DFT results

When Al2WO5 (C2/m) is calculated with r²SCAN, the crystal density is 6.04 g/cc, the energy relative to competing phases is 73 meV per atom and the crystal binding energy relative to isolated atoms is 6.46 eV per atom. When MoFe3Al6Si2 (P4/nmm, #129) is calculated with r²SCAN, the crystal density is 5.12 g/cc, the energy relative to competing phases is 27 meV per atom, the crystal binding energy relative to isolated atoms is 4.49 eV per atom and the D(E_F) is 0.09 per eV per atom. We ran r²SCAN on AlB8 (C2/m, #12) and found that its crystal density is 2.64 g/cc, its energy relative to competing phases is 7 meV per atom, its crystal binding energy relative to isolated atoms is 5.94 eV per atom and its D(E_F) is 0.03 per eV per atom. When Co2FeSe3 (P21/m, #11) is calculated with r²SCAN+rVV10, the crystal density is 5.66 g/cc, the energy relative to competing phases is 49 meV per atom and the crystal binding energy relative to isolated atoms is 4.11 eV per atom. We ran r²SCAN on TiNiSi (P-62m, #189) and found that its crystal density is 5.76 g/cc, its energy relative to competing phases is 42 meV per atom, its crystal binding energy relative to isolated atoms is 5.49 eV per atom and its D(E_F) is 0.49 per eV per atom. We ran r²SCAN on TlTi2O2 (I4/mmm, #139) and found that its crystal density is 7.51 g/cc, its crystal binding energy relative to isolated atoms is 5.37 eV per atom and its D(E_F) is 0.905 per eV per atom. When SbS2F6 (P-1) is calculated with r²SCAN+rVV10, the crystal density is 3.74 g/cc, the energy relative to competing phases is -8 meV per atom and the crystal binding energy relative to isolated atoms is 3.47 eV per atom. We ran r²SCAN on ZnPtO2 (Pmna, #53) and found that its crystal density is 9.90 g/cc and its crystal binding energy relative to isolated atoms is 4.23 eV per atom. When Ac2Ni2HfSb2F4 (P-3m1, #164) is calculated with HSE06, the crystal density is 8.93 g/cc and the energy relative to competing phases is 19 meV per atom. We ran r²SCAN on Mn4Zn3Ga (Im-3m, #229) and found that its crystal density is 7.03 g/cc, its energy relative to competing phases is 16 meV per atom, its crystal binding energy relative to isolated atoms is 2.65 eV per atom and its D(E_F) is 0.53 per eV per atom. We ran r²SCAN+rVV10 on B4CN4 (P3m1, #156) and found that its crystal density is 3.51 g/cc, its energy relative to competing phases is 73 meV per atom and its crystal binding energy relative to isolated atoms is 6.95 eV per atom. We ran r²SCAN+rVV10 on VNi3P3 (P21/m, #11) and found that its crystal density is 6.59 g/cc, its energy relative to competing phases is 121 meV per atom, its crystal binding energy relative to isolated atoms is 4.86 eV per atom and its D(E_F) is 0.21 per eV per atom. When Y3ScP4 (R-3m, #166) is calculated with r²SCANh, the crystal density is 4.14 g/cc. We ran r²SCAN on MnFeHfN3 (P3m1, #156) and found that its crystal density is 7.63 g/cc, its energy relative to competing phases is 122 meV per atom and its crystal binding energy relative to isolated atoms is 5.61 eV per atom. We ran r²SCAN+rVV10 on MgMn2Rh2P4 (P21/m, #11) and found that its crystal density is 5.79 g/cc, its energy relative to competing phases is 104 meV per atom, its crystal binding energy relative to isolated atoms is 4.48 eV per atom and its D(E_F) is 0.30 per eV per atom. We ran r²SCAN on In2Ge3N4 (P21/m, #11) and found that its crystal density is 5.93 g/cc, its energy relative to competing phases is 38 meV per atom, its crystal binding energy relative to isolated atoms is 4.04 eV per atom and its D(E_F) is 0.11 per eV per atom.